Relaxed structures from a DFT study of these cases:
- N on Si's site with added H near the interface of Si4O5N2 on Si(001)
- N on Si's site near the interface of Si4O5N2 on Si(001)

They can include metastable forms and reference structures, such as a clean host or a free molecule. Learned potentials proposed many of the starting structures, and made any amorphous part.

A periodic cell (H7N23O54Si153, charge -2), relaxed in r2SCAN:
237
Lattice="11.5491 0 0 0 11.5491 0 -0.5436 -0.5228 28.8671" pbc="T T T"
O 10.934 7.275 0.164
O 0.425 11.327 0.291
O 3.324 11.304 0.331
Si 10.333 11.401 0.521
Si 9.329 3.813 0.584
O 5.165 6.005 0.6
Si 4.965 11.238 0.647
Si 2.209 3.542 0.672
Si 4.59 7.517 0.666
Si 5.205 3.26 0.843
Si 9.498 7.429 1.024
Si 2.293 7.564 1.038
Si 1.867 11.33 1.132
O 5.593 8.06 1.827
Si 9.613 1.764 1.85
Si 5.492 5.213 2.048
Si 1.816 5.499 2.044
Si 9.583 9.566 1.975
Si 5.506 1.438 2.158
Si 1.859 1.803 2.247
Si 9.412 5.484 2.234
Si 5.561 9.646 2.3
Si 1.838 9.405 2.394
Si 7.619 1.689 3.276
Si 7.422 5.566 3.419
Si 7.647 9.634 3.397
Si 11.406 1.822 3.478
Si 3.674 5.53 3.525
Si 11.428 5.519 3.452
Si 11.363 9.434 3.538
Si 3.708 1.696 3.657
Si 3.712 9.539 3.752
Si 7.538 3.61 4.743
Si 7.54 7.58 4.687
Si 11.368 7.468 4.817
Si 7.615 11.456 4.839
Si 3.721 3.658 4.943
Si 11.43 3.682 4.918
Si 3.726 7.485 4.887
Si 11.423 11.397 4.857
Si 3.664 11.414 5.077
Si 5.682 3.611 6.213
Si 9.444 3.682 6.194
Si 1.741 7.493 6.182
Si 5.698 7.52 6.157
Si 9.427 7.51 6.151
Si 5.681 11.395 6.237
Si 9.506 11.421 6.224
Si 1.8 3.67 6.322
Si 1.737 11.346 6.359
Si 5.707 5.577 7.496
Si 5.658 9.433 7.533
Si 9.482 9.455 7.532
Si 5.633 1.728 7.622
Si 9.471 1.774 7.604
Si 9.438 5.616 7.569
Si 1.782 5.657 7.648
Si 1.783 9.338 7.642
Si 1.762 1.734 7.667
Si 3.815 5.841 8.878
Si 3.784 9.07 8.926
Si 11.377 9.428 8.946
Si 7.561 9.481 8.904
Si 3.706 1.672 8.99
Si -0.167 1.759 8.995
Si 7.543 1.753 8.974
Si 7.536 5.652 8.953
Si 11.358 5.656 8.97
N 4.199 7.433 9.558
Si 3.686 3.756 10.24
Si 7.528 -0.176 10.338
Si -0.176 3.698 10.31
Si 7.493 3.698 10.283
Si 7.37 7.612 10.298
Si 3.718 11.145 10.31
Si -0.146 11.355 10.334
Si 11.297 7.579 10.373
Si 5.132 7.635 11.158
H 4.159 8.725 11.535
Si 1.774 3.691 11.647
Si 5.56 3.71 11.649
Si 9.414 3.667 11.62
Si 1.729 7.555 11.617
Si 9.322 7.637 11.637
Si 9.465 -0.165 11.693
Si 1.801 11.312 11.702
Si 5.599 11.295 11.731
Si 5.365 5.834 12.7
Si 9.395 5.645 12.848
Si 1.648 5.644 12.948
Si 1.753 1.743 13.027
Si 5.548 1.737 12.997
Si 9.426 1.772 13.048
Si 1.789 9.397 13.091
Si 5.743 9.377 13.13
Si 9.428 9.507 13.118
Si 7.365 5.88 13.941
Si 11.26 5.441 14.253
Si 3.608 5.706 14.273
Si -0.191 1.715 14.422
Si 3.664 1.813 14.428
Si 7.458 1.768 14.382
Si -0.146 9.441 14.409
Si 3.761 9.454 14.475
Si 7.564 9.71 14.587
Si 7.263 3.943 15.222
Si -0.149 7.377 15.518
Si 7.504 7.591 15.576
Si 3.58 3.831 15.713
Si -0.222 -0.215 15.823
Si 3.725 -0.117 15.791
Si 11.233 3.616 15.822
Si 3.71 7.499 15.856
Si 7.634 0.049 16.095
Si 9.02 3.898 16.698
Si 5.582 4.479 16.782
Si 9.46 7.099 16.751
Si 5.757 6.826 16.934
Si 1.666 6.89 16.909
Si 1.736 0.19 17.007
Si 1.669 4.381 17.041
H 1.742 1.689 17.053
Si 5.565 -0.019 17.296
N 9.266 5.445 17.408
Si 9.655 0.021 17.496
O 8.249 2.801 17.734
O 1.354 7.845 18.232
O 5.358 10.142 18.228
O 5.997 3.979 18.339
N 5.616 1.37 18.427
N 9.742 7.656 18.407
O 1.961 3.731 18.545
O 6.259 6.993 18.509
O 9.472 10.279 18.487
O 10.203 1.165 18.582
Si 6.866 2.627 18.58
Si 9.682 6.027 18.931
Si 1.827 -0.036 19.339
Si 9.372 8.962 19.41
O 11.113 5.468 19.46
N 3.54 -0.086 19.633
O 3.401 8.688 19.573
Si 4.414 9.963 19.556
Si 1.792 8.39 19.675
Si 4.519 1.341 19.784
Si 7.123 7.081 19.873
N 1.035 1.506 19.962
Si 1.908 3.059 20.018
N 7.786 8.683 20.019
N 1.168 10.006 20.047
Si 10.861 1.346 20.06
O 7.395 2.333 20.083
N 8.473 5.941 20.124
N 3.468 2.548 20.577
O 1.344 7.123 20.687
O 7.547 -0.287 20.821
Si 0.435 5.722 20.807
O 10.352 9.044 20.766
O 5.394 9.723 20.827
O 10.151 2.529 20.928
H 6.146 6.853 20.941
O 10.607 0.021 20.952
O 1.314 4.317 20.973
Si 7 9.758 21.071
Si 7.035 1.208 21.215
Si -0.112 10.204 21.176
N 5.356 1.181 21.34
Si 9.008 5.663 21.721
N 10.743 5.88 22.032
H 2.884 0.545 22.096
Si 3.869 1.629 22.069
O 8.615 4.18 22.241
Si 9.237 2.692 22.274
O 7.974 1.68 22.448
O 8.107 6.707 22.574
O 7.303 9.281 22.612
O 0.543 10.354 22.673
Si 7.232 7.827 23.324
O 5.647 7.423 23.384
O 10.145 2.455 23.585
O 3.953 2.048 23.651
H 1.286 4.763 23.712
Si 10.96 6.164 23.717
O 10.801 7.75 24.077
Si 1.012 10.885 24.155
H 7.076 4.397 24.336
N 0.862 5.461 24.31
O 3.237 8.085 24.348
O 2.518 -0.067 24.375
O 9.656 5.538 24.474
O 0.052 0.551 24.611
Si 4.718 7.508 24.705
Si 3.591 1.038 24.916
Si 10.49 1.666 24.946
N 7.84 7.755 24.93
N 0.887 9.484 25.132
N 7.118 4.954 25.179
Si 8.391 6.092 25.326
O 4.92 0.261 25.425
O 4.612 6.023 25.392
Si 10.915 8.753 25.352
O 9.799 9.915 25.452
O 9.22 0.92 25.623
Si 2.204 8.498 25.552
N 5.385 8.616 25.838
O 11.031 2.773 25.98
Si 1.357 5.54 25.965
N 7.282 10.55 26.039
O 3.045 1.948 26.139
Si 7.066 8.828 26.053
Si 5.746 5.139 26.185
O 1.82 7.069 26.219
Si 8.91 11.014 26.267
O 2.489 4.462 26.395
Si 5.934 -0.089 26.664
O 10.897 7.906 26.724
O 2.965 9.376 26.663
N 5.111 3.668 26.809
Si 3.415 3.281 27.028
N 0.013 5.245 27.006
N 8.88 6.158 26.95
Si 4.458 9.094 27.191
O 6.494 1.292 27.303
Si -0.379 3.603 27.353
O 6.311 6.027 27.433
Si 10.472 6.502 27.43
O 7.463 8.375 27.568
N 5.109 10.53 27.892
O 9.238 11.009 27.856
Si 6.088 2.74 27.95
Si 7.643 6.789 27.97
O 0.738 2.826 28.21
O 4.371 7.868 28.221
O 9.893 3.572 28.305
O 7.449 3.415 28.503
H 1.237 7.273 28.544
N 3.202 2.971 28.738

A periodic cell (H7N23O54Si153, charge -2), relaxed in r2SCAN:
237
Lattice="11.5491 0 0 0 11.5491 0 -0.5436 -0.5228 28.8671" pbc="T T T"
O 10.897 7.303 0.169
O 3.288 11.345 0.33
O 0.391 11.373 0.304
Si 10.296 11.442 0.528
Si 9.286 3.862 0.576
O 5.132 6.045 0.605
Si 4.931 11.275 0.648
Si 2.185 3.582 0.67
Si 4.556 7.556 0.666
Si 5.182 3.308 0.843
Si 9.456 7.465 1.023
Si 2.258 7.613 1.036
Si 1.834 11.378 1.141
Si 9.549 1.824 1.821
O 5.551 8.102 1.832
Si 1.779 5.548 2.041
Si 9.54 9.597 1.984
Si 5.455 5.258 2.058
Si 5.476 1.485 2.15
Si 1.823 1.861 2.248
Si 9.361 5.53 2.244
Si 5.526 9.687 2.306
Si 1.804 9.449 2.4
Si 7.573 1.784 3.273
Si 11.336 1.912 3.426
Si 7.374 5.627 3.44
Si 11.385 5.586 3.446
Si 7.602 9.67 3.417
Si 3.634 5.59 3.529
Si 11.326 9.474 3.542
Si 3.685 1.777 3.646
Si 3.678 9.591 3.759
Si 7.477 7.621 4.746
Si 11.327 -0.058 4.777
Si 7.597 -0.013 4.804
Si 7.446 3.698 4.8
Si 11.373 3.752 4.907
Si 3.683 7.54 4.907
Si 11.346 7.515 4.852
Si 3.63 -0.058 5.047
Si 3.679 3.732 4.962
Si 9.463 -0.105 6.223
Si 1.633 -0.036 6.217
Si 5.674 -0.025 6.174
Si 9.389 3.719 6.191
Si 9.392 7.534 6.168
Si 1.725 7.568 6.233
Si 5.614 7.59 6.235
Si 1.747 3.776 6.317
Si 5.586 3.79 6.316
Si 1.671 9.565 7.481
Si 5.655 9.589 7.475
Si 1.705 1.826 7.621
Si 5.61 1.823 7.603
Si 9.436 1.802 7.589
Si 9.384 5.631 7.575
Si 9.432 9.466 7.553
Si 1.774 5.714 7.717
Si 5.524 5.736 7.731
Si 3.666 9.723 8.688
Si 3.661 1.79 8.922
Si 11.319 5.633 8.949
Si 7.497 9.472 8.928
Si 11.375 9.462 8.919
Si 7.518 1.76 8.958
Si 11.351 1.769 8.976
Si 7.502 5.647 8.987
Si 3.624 5.758 9.278
H 3.661 8.453 9.429
Si -0.179 -0.184 10.321
Si 7.505 -0.177 10.323
Si 3.658 -0.119 10.272
Si 3.667 3.646 10.313
Si -0.184 3.681 10.315
Si 7.499 3.673 10.297
Si -0.074 7.56 10.305
Si 7.355 7.575 10.33
N 3.561 6.917 10.665
Si 5.174 7.452 11.436
Si 2.008 7.343 11.521
Si 9.421 3.614 11.63
Si 9.446 7.58 11.591
Si 9.442 -0.194 11.685
Si 1.753 3.571 11.677
Si 5.583 3.601 11.672
Si 1.771 11.303 11.673
Si 5.545 11.301 11.652
Si 5.512 5.636 12.843
Si 9.47 5.6 12.827
Si 5.566 1.658 13.036
Si 1.736 5.513 12.981
Si 1.884 9.3 12.951
Si 5.537 9.329 12.958
Si 1.733 1.659 13.077
Si 9.434 1.719 13.063
Si 9.43 9.438 13.065
Si 7.498 5.756 14.019
Si -0.237 5.398 14.249
Si 3.681 5.598 14.322
Si -0.107 9.341 14.303
Si 3.668 1.747 14.447
Si 7.479 1.672 14.403
Si 7.485 9.561 14.449
Si -0.196 1.644 14.455
Si 3.722 9.403 14.487
Si 7.317 3.827 15.27
Si -0.13 7.333 15.511
Si 7.514 7.518 15.575
Si 3.737 -0.174 15.811
Si -0.28 3.566 15.831
Si 3.603 3.742 15.763
Si -0.195 11.22 15.783
Si 3.725 7.431 15.855
Si 7.638 -0.104 16.037
Si 9.059 3.837 16.738
Si 5.614 4.405 16.795
Si 9.477 7.069 16.756
Si 1.678 6.844 16.913
Si 5.769 6.758 16.933
Si 1.736 0.112 17.007
H 1.726 1.612 17.038
Si 1.688 4.332 17.057
Si 5.594 -0.09 17.296
N 9.28 5.408 17.408
Si 9.682 -0.064 17.461
O 8.306 2.747 17.791
O 1.368 7.801 18.234
O 5.365 10.075 18.227
N 5.657 1.301 18.433
O 6.032 3.918 18.353
N 9.764 7.614 18.412
O 10.256 1.09 18.539
O 6.272 6.945 18.502
O 9.483 10.229 18.49
Si 6.901 2.568 18.6
O 1.957 3.689 18.562
Si 9.69 5.987 18.936
Si 1.836 -0.086 19.346
Si 9.384 8.917 19.417
O 11.114 5.417 19.471
N 3.552 -0.133 19.626
O 3.406 8.638 19.581
Si 4.421 9.911 19.556
Si 1.796 8.342 19.684
Si 4.539 1.288 19.785
Si 7.126 7.042 19.872
Si 10.866 1.295 20.037
N 1.044 1.456 19.966
Si 1.913 3.01 20.032
N 7.792 8.643 20.012
O 7.401 2.297 20.113
N 8.476 5.908 20.125
N 1.176 9.959 20.06
N 3.481 2.5 20.57
O 1.346 7.073 20.69
O 7.555 -0.324 20.812
Si 0.432 5.675 20.821
O 10.36 9.001 20.776
O 5.403 9.68 20.826
O 10.599 -0.025 20.929
O 10.147 2.478 20.901
H 6.141 6.818 20.933
O 1.312 4.267 20.987
Si 7.009 9.722 21.064
Si 7.044 1.163 21.233
Si -0.111 10.17 21.182
N 5.364 1.133 21.349
Si 9 5.633 21.728
N 10.735 5.858 22.038
H 2.898 0.501 22.097
Si 3.875 1.592 22.069
O 8.616 4.141 22.226
Si 9.246 2.656 22.26
O 7.993 1.633 22.459
O 8.083 6.673 22.573
O 7.317 9.257 22.603
O 0.535 10.36 22.677
Si 7.22 7.809 23.322
O 5.628 7.432 23.378
O 3.941 2.042 23.641
O 10.163 2.448 23.568
H 1.253 4.752 23.737
Si 10.943 6.167 23.722
O 10.78 7.755 24.073
Si 0.998 10.893 24.163
H 7.063 4.389 24.348
N 0.847 5.476 24.316
O 3.216 8.102 24.345
O 2.505 -0.062 24.38
O 9.636 5.541 24.475
O 0.046 0.56 24.628
Si 4.697 7.527 24.699
Si 3.574 1.048 24.919
Si 10.48 1.677 24.949
N 7.821 7.758 24.927
N 0.865 9.491 25.133
N 7.096 4.964 25.178
Si 8.372 6.096 25.331
Si 10.891 8.763 25.349
O 4.906 0.281 25.429
O 4.589 6.042 25.383
O 9.776 9.926 25.444
O 9.204 0.932 25.613
Si 2.186 8.514 25.553
N 5.365 8.638 25.83
O 10.998 2.796 25.982
Si 1.336 5.561 25.972
Si 7.047 8.846 26.042
N 7.262 10.569 26.035
O 3.022 1.967 26.131
Si 5.721 5.157 26.18
O 1.803 7.088 26.224
Si 8.892 11.028 26.264
O 2.465 4.48 26.39
Si 5.919 -0.066 26.67
O 10.87 7.921 26.723
O 2.948 9.399 26.657
N 5.084 3.686 26.798
Si 3.39 3.3 27.023
N -0.009 5.269 27.011
N 8.856 6.17 26.954
Si 4.44 9.12 27.187
O 6.474 1.317 27.308
Si -0.406 3.628 27.357
O 6.282 6.052 27.423
Si 10.445 6.521 27.437
O 7.444 8.395 27.556
Si 6.065 2.772 27.946
N 5.084 10.556 27.894
O 9.219 11.025 27.852
Si 7.615 6.811 27.965
O 0.717 2.852 28.205
O 4.353 7.896 28.218
O 9.873 3.616 28.318
O 7.425 3.47 28.468
H 1.195 7.336 28.547
N 3.179 3.006 28.733

A periodic cell (H7N23O54Si153, charge -2), relaxed in r2SCAN:
237
Lattice="11.5491 0 0 0 11.5491 0 -0.5436 -0.5228 28.8671" pbc="T T T"
O 10.91 7.297 0.168
O 3.296 11.325 0.334
O 0.392 11.358 0.321
Si 10.296 11.429 0.535
Si 9.306 3.839 0.594
O 5.138 6.022 0.6
Si 4.939 11.253 0.649
Si 2.19 3.557 0.674
Si 4.568 7.536 0.664
Si 5.184 3.28 0.848
Si 9.471 7.454 1.026
Si 2.27 7.59 1.04
Si 1.843 11.354 1.147
O 5.57 8.079 1.826
Si 9.567 1.799 1.859
Si 1.791 5.524 2.045
Si 9.55 9.585 1.994
Si 5.464 5.238 2.053
Si 5.479 1.457 2.161
Si 9.379 5.519 2.249
Si 1.84 1.828 2.264
Si 5.532 9.662 2.307
Si 1.816 9.425 2.405
Si 7.568 1.727 3.31
Si 7.382 5.61 3.435
Si 7.608 9.659 3.422
Si 11.37 1.85 3.471
Si 3.648 5.558 3.531
Si 11.404 5.556 3.458
Si 11.341 9.456 3.549
Si 3.696 1.717 3.673
Si 3.689 9.556 3.767
Si 7.483 7.611 4.736
Si 7.46 3.672 4.782
Si 11.357 7.497 4.844
Si 7.565 -0.07 4.865
Si 11.386 3.71 4.908
Si 3.696 7.506 4.911
Si 11.391 11.427 4.855
Si 3.692 3.688 4.95
Si 3.645 11.432 5.093
Si 9.397 3.703 6.178
Si 1.733 7.528 6.23
Si 9.399 7.531 6.154
Si 5.635 7.559 6.232
Si 9.474 11.435 6.221
Si 1.761 3.7 6.298
Si 5.602 3.719 6.297
Si 5.64 11.394 6.291
Si 1.709 11.374 6.351
Si 9.447 9.472 7.534
Si 1.733 1.772 7.638
Si 5.612 1.773 7.612
Si 9.443 1.797 7.582
Si 9.389 5.627 7.553
Si 5.56 9.445 7.645
Si 1.77 5.658 7.661
Si 5.555 5.686 7.675
Si 1.805 9.401 7.67
Si 3.683 1.739 8.945
Si 11.329 5.629 8.925
Si 7.534 9.471 8.921
Si 11.365 9.457 8.918
Si 7.527 1.76 8.959
Si 11.354 1.778 8.959
Si 7.51 5.649 8.967
Si 3.628 5.87 9.134
Si 3.704 9.216 9.117
N 3.647 7.535 10.213
Si 7.511 -0.167 10.327
Si 11.35 -0.164 10.301
Si -0.178 3.694 10.299
Si 3.668 3.737 10.254
Si 7.503 3.689 10.284
Si -0.138 7.557 10.283
Si 7.448 7.582 10.313
Si 3.659 11.309 10.283
Si 1.964 7.467 11.389
Si 5.307 7.688 11.369
Si 1.746 -0.15 11.64
Si 1.773 3.644 11.645
Si 9.427 3.65 11.618
Si 5.569 3.699 11.631
Si 9.449 7.618 11.611
Si 5.546 -0.163 11.661
Si 9.445 -0.175 11.68
H 3.564 9.495 11.968
Si 5.464 5.777 12.74
Si 9.464 5.632 12.83
Si 2.134 9.398 12.803
Si 1.769 5.626 12.877
Si 1.733 1.738 13.047
Si 5.555 1.759 13.001
Si 9.438 1.751 13.039
Si 5.539 9.463 13.013
Si 9.486 9.477 13.081
Si 7.454 5.818 13.965
Si -0.199 5.469 14.203
Si -0.003 9.376 14.233
Si 3.675 5.684 14.278
Si -0.191 1.685 14.429
Si 7.472 1.732 14.364
Si 3.667 1.799 14.423
Si 7.53 9.598 14.428
Si 3.748 9.436 14.561
Si 7.304 3.887 15.231
Si -0.119 7.39 15.485
Si 7.525 7.552 15.559
Si 3.6 3.809 15.717
Si -0.167 11.236 15.736
Si 3.74 -0.112 15.814
Si -0.27 3.621 15.78
Si 3.732 7.465 15.885
Si 7.627 -0.043 16.006
Si 9.058 3.872 16.694
Si 9.495 7.082 16.731
Si 5.616 4.442 16.771
Si 5.785 6.786 16.925
Si 1.669 6.868 16.901
Si 1.733 0.164 16.99
H 1.703 1.663 17.036
Si 1.688 4.369 17.033
Si 5.594 -0.049 17.282
Si 9.699 -0.059 17.422
N 9.281 5.428 17.394
O 8.303 2.768 17.74
O 1.361 7.823 18.225
O 5.379 10.111 18.21
O 6.037 3.944 18.327
N 5.66 1.335 18.418
N 9.768 7.632 18.389
O 10.252 1.103 18.504
O 1.966 3.712 18.535
O 6.284 6.964 18.496
O 9.477 10.241 18.453
Si 6.908 2.595 18.571
Si 9.696 6.007 18.919
Si 1.844 -0.06 19.325
Si 9.389 8.935 19.393
O 11.122 5.443 19.458
Si 4.43 9.937 19.536
N 3.56 -0.107 19.608
O 3.415 8.664 19.555
Si 1.806 8.366 19.668
Si 4.543 1.317 19.767
N 1.046 1.481 19.939
Si 7.138 7.06 19.863
Si 10.868 1.312 20.004
Si 1.917 3.034 20.006
N 7.802 8.662 20.002
N 1.188 9.984 20.043
O 7.42 2.311 20.08
N 8.488 5.927 20.114
N 3.481 2.521 20.557
O 1.358 7.098 20.679
O 10.37 9.021 20.748
O 7.561 -0.31 20.804
Si 0.443 5.7 20.805
O 5.409 9.7 20.808
O 10.607 -0.008 20.899
O 10.153 2.49 20.88
H 6.155 6.837 20.927
O 1.322 4.291 20.965
Si 7.015 9.736 21.054
Si 7.053 1.184 21.207
Si -0.102 10.189 21.16
N 5.373 1.163 21.327
Si 9.016 5.647 21.715
N 10.75 5.871 22.03
H 2.908 0.514 22.079
Si 3.883 1.607 22.053
Si 9.259 2.666 22.244
O 8.636 4.154 22.214
O 7.997 1.653 22.436
O 8.098 6.681 22.568
O 7.314 9.261 22.594
O 0.533 10.368 22.663
Si 7.23 7.812 23.315
O 5.641 7.424 23.378
O 3.954 2.039 23.633
O 10.169 2.443 23.558
H 1.27 4.757 23.728
Si 10.953 6.165 23.717
O 10.787 7.751 24.075
Si 1.005 10.89 24.15
H 7.069 4.391 24.344
N 0.854 5.466 24.316
O 3.229 8.088 24.343
O 2.512 -0.063 24.366
O 9.646 5.538 24.469
O 0.051 0.554 24.622
Si 4.71 7.513 24.7
Si 3.584 1.044 24.908
Si 10.486 1.673 24.939
N 7.832 7.756 24.923
N 0.877 9.485 25.121
N 7.108 4.957 25.18
Si 8.383 6.093 25.326
Si 10.903 8.758 25.349
O 4.911 0.27 25.427
O 4.603 6.029 25.387
Si 2.195 8.503 25.546
O 9.789 9.92 25.458
O 9.211 0.926 25.609
N 5.375 8.625 25.831
O 11.006 2.787 25.979
Si 1.344 5.55 25.973
Si 7.057 8.837 26.042
N 7.271 10.561 26.038
O 3.035 1.962 26.124
Si 5.734 5.146 26.185
O 1.811 7.078 26.221
Si 8.899 11.025 26.267
O 2.474 4.471 26.399
Si 5.923 -0.078 26.669
O 10.888 7.912 26.722
O 2.956 9.388 26.652
N 5.097 3.676 26.811
Si 3.401 3.288 27.026
N 0 5.255 27.014
N 8.868 6.166 26.95
Si 4.447 9.105 27.186
O 6.479 1.303 27.311
Si -0.4 3.613 27.358
O 6.297 6.038 27.43
Si 10.458 6.514 27.435
O 7.454 8.385 27.558
N 5.091 10.541 27.894
O 9.224 11.03 27.858
Si 6.073 2.754 27.957
Si 7.63 6.801 27.966
O 0.716 2.832 28.212
O 4.355 7.878 28.215
O 9.875 3.594 28.317
O 7.431 3.439 28.503
H 1.211 7.308 28.548
N 3.183 2.981 28.736

A periodic cell (H7N23O54Si153, charge -2), relaxed in r2SCAN:
237
Lattice="11.5491 0 0 0 11.5491 0 -0.5436 -0.5228 28.8671" pbc="T T T"
O 10.902 7.263 0.166
O 0.405 11.287 0.279
O 3.299 11.263 0.315
Si 10.31 11.37 0.514
Si 9.297 3.792 0.598
O 5.148 5.979 0.594
Si 4.941 11.211 0.641
Si 2.201 3.52 0.673
Si 4.57 7.49 0.652
Si 5.194 3.245 0.844
Si 9.461 7.409 1.025
Si 2.274 7.541 1.034
Si 1.845 11.297 1.123
Si 9.55 1.712 1.825
O 5.58 8.038 1.803
Si 1.792 5.479 2.043
Si 9.547 9.538 1.985
Si 5.487 1.406 2.133
Si 5.471 5.196 2.051
Si 1.837 1.774 2.236
Si 9.368 5.473 2.249
Si 5.54 9.616 2.295
Si 1.818 9.376 2.396
Si 7.571 1.662 3.275
Si 11.351 1.759 3.417
Si 11.399 5.506 3.446
Si 7.38 5.556 3.445
Si 7.609 9.594 3.414
Si 3.65 5.511 3.523
Si 11.338 9.389 3.535
Si 3.703 1.661 3.635
Si 3.697 9.501 3.751
Si 7.448 3.594 4.761
Si 11.332 3.617 4.835
Si 7.477 7.556 4.754
Si 11.405 11.355 4.84
Si 3.694 3.621 4.916
Si 11.359 7.443 4.851
Si 3.693 7.458 4.909
Si 7.581 11.417 4.85
Si 3.663 11.382 5.068
Si 1.707 3.546 6.172
Si 9.377 3.654 6.166
Si 1.744 7.447 6.235
Si 5.618 7.504 6.248
Si 9.399 7.487 6.159
Si 9.492 11.388 6.211
Si 5.608 3.664 6.266
Si 1.734 11.28 6.333
Si 5.653 11.346 6.28
Si 1.649 5.459 7.49
Si 9.339 5.584 7.544
Si 9.487 9.435 7.529
Si 1.722 1.685 7.604
Si 5.625 1.725 7.596
Si 9.451 1.749 7.575
Si 5.518 5.602 7.643
Si 1.844 9.32 7.692
Si 5.607 9.405 7.657
Si 3.679 1.665 8.903
Si 3.47 5.488 8.942
Si 11.302 5.559 8.872
Si -0.144 9.412 8.92
Si 7.585 9.476 8.917
Si 11.365 1.722 8.957
Si 7.533 1.754 8.951
Si 7.459 5.647 8.97
Si 3.76 9.343 9.205
Si 3.638 3.55 10.242
Si 0.081 7.481 10.214
Si 3.674 -0.172 10.334
Si 7.532 -0.161 10.327
Si -0.175 3.656 10.278
Si 7.501 3.69 10.278
Si 7.507 7.607 10.312
Si -0.17 11.339 10.317
Si 2.524 6.958 10.64
N 3.872 8.167 10.568
Si 5.388 7.823 11.485
Si 1.761 3.621 11.634
Si 5.557 3.727 11.595
Si 9.434 3.667 11.602
Si 9.585 7.634 11.563
Si 1.762 -0.142 11.704
Si 5.581 -0.096 11.687
Si 9.465 -0.142 11.686
H 1.79 8.327 12.502
Si 1.899 5.698 12.705
Si 5.471 5.808 12.722
Si 9.513 5.665 12.798
Si 5.558 1.83 13.018
Si 9.434 1.789 13.045
Si 1.727 1.767 13.08
Si 9.472 9.501 13.056
Si 5.61 9.579 13.113
Si 1.81 9.63 13.233
Si 7.493 5.865 13.925
Si -0.097 5.566 14.106
Si 3.691 5.736 14.255
Si -0.203 1.77 14.443
Si 7.474 1.792 14.379
Si 3.67 1.867 14.437
Si -0.182 9.508 14.46
Si 7.569 9.661 14.488
Si 3.747 9.549 14.584
Si 7.313 3.957 15.223
Si -0.115 7.412 15.503
Si 7.522 7.581 15.547
Si -0.245 3.74 15.737
Si 3.604 3.88 15.715
Si -0.216 -0.146 15.845
Si 3.743 -0.019 15.847
Si 3.73 7.523 15.856
Si 7.613 0.037 16.043
Si 9.067 3.927 16.677
Si 9.484 7.12 16.733
Si 5.623 4.501 16.767
Si 5.78 6.841 16.916
Si 1.686 6.924 16.907
Si 1.738 0.244 17.029
Si 1.698 4.431 17.032
H 1.717 1.741 17.075
Si 5.586 0.01 17.31
N 9.278 5.474 17.396
Si 9.652 0.029 17.492
O 8.303 2.822 17.725
O 1.37 7.884 18.225
O 5.378 10.165 18.228
O 6.05 4.001 18.322
N 5.655 1.397 18.43
N 9.757 7.682 18.388
O 1.96 3.756 18.533
O 6.29 7.024 18.482
O 9.456 10.294 18.478
O 10.204 1.175 18.573
Si 6.916 2.649 18.573
Si 9.695 6.053 18.92
Si 1.843 -0.009 19.353
O 11.126 5.497 19.449
Si 9.376 8.976 19.405
N 3.56 -0.057 19.621
O 3.415 8.714 19.567
Si 4.429 9.987 19.555
Si 1.805 8.416 19.676
Si 4.54 1.373 19.779
Si 7.134 7.095 19.862
N 1.041 1.53 19.959
Si 1.916 3.084 20.01
N 7.794 8.697 20.018
Si 10.866 1.362 20.054
O 7.434 2.343 20.077
N 8.486 5.96 20.109
N 1.185 10.031 20.052
N 3.477 2.57 20.567
O 1.352 7.146 20.679
O 10.366 9.058 20.749
O 7.557 -0.276 20.822
Si 0.441 5.745 20.804
O 5.404 9.743 20.826
O 10.611 0.033 20.935
O 10.163 2.542 20.927
H 6.141 6.857 20.913
O 1.323 4.34 20.962
Si 7.01 9.77 21.077
Si 7.053 1.224 21.211
Si -0.106 10.22 21.174
N 5.373 1.214 21.331
Si 9.012 5.676 21.712
N 10.746 5.891 22.024
H 2.903 0.552 22.076
Si 3.88 1.643 22.064
O 8.62 4.19 22.223
Si 9.248 2.706 22.277
O 7.985 1.692 22.447
O 8.098 6.719 22.549
O 7.302 9.286 22.613
O 0.532 10.367 22.672
Si 7.223 7.826 23.32
O 5.637 7.424 23.367
O 3.954 2.048 23.647
O 10.148 2.464 23.59
H 1.24 4.711 23.733
Si 10.954 6.157 23.717
O 10.801 7.741 24.078
Si 0.998 10.888 24.162
H 7.067 4.381 24.325
N 0.848 5.443 24.31
O 3.222 8.071 24.333
O 2.505 -0.062 24.358
O 9.637 5.534 24.452
O 0.04 0.555 24.619
Si 4.704 7.495 24.69
Si 3.581 1.036 24.912
N 7.828 7.744 24.922
Si 10.471 1.665 24.955
N 0.874 9.481 25.127
N 7.105 4.941 25.166
Si 8.377 6.08 25.32
O 4.904 0.251 25.421
O 4.6 6.005 25.366
Si 10.902 8.748 25.352
O 9.784 9.906 25.43
Si 2.19 8.489 25.539
O 9.197 0.906 25.61
N 5.369 8.598 25.826
O 10.99 2.77 25.999
Si 1.339 5.529 25.97
Si 7.048 8.814 26.047
N 7.263 10.535 26.028
O 3.025 1.946 26.126
Si 5.73 5.123 26.171
O 1.795 7.063 26.204
Si 8.892 10.998 26.256
O 2.476 4.458 26.398
O 2.954 9.366 26.645
Si 5.916 -0.105 26.663
O 10.876 7.902 26.725
N 5.096 3.653 26.799
N 8.864 6.145 26.942
Si 3.4 3.271 27.028
N -0.005 5.239 27.011
Si 4.441 9.073 27.182
O 6.475 1.276 27.298
Si -0.399 3.599 27.374
O 6.292 6.015 27.415
Si 10.452 6.496 27.433
O 7.445 8.359 27.559
O 9.228 10.974 27.84
Si 6.075 2.728 27.947
N 5.091 10.506 27.884
Si 7.623 6.773 27.963
O 0.735 2.818 28.201
O 4.343 7.838 28.201
O 9.892 3.573 28.351
O 7.444 3.405 28.474
H 1.21 7.262 28.544
N 3.192 2.953 28.733
